Formula & Space group & Theory & Result \\
\hline
tetragonal Bi2O2Te & I4/mmm & HSE06 with spin-orbit coupling & calculated energy band gap 0.09 eV \\
tetragonal Rh-Nb-Ga compound Rh2NbGa & I4/mmm & r²SCAN+rVV10 & modulus of elasticity in shear 80 GPa; modulus of elasticity in tension 216 GPa \\
orthorhombic strontium tin sulfide SrSnS3(010) & Pnma & r²SCAN+rVV10 & semilocal IP 6.06 eV; CBM depth below vacuum (semi-local functional) 4.98 eV \\
tetragonal calcium gallium oxide Ca3Ga2O6 & I4/mmm & G0W0 with spin-orbit coupling & calculated energy band gap 3.95 eV \\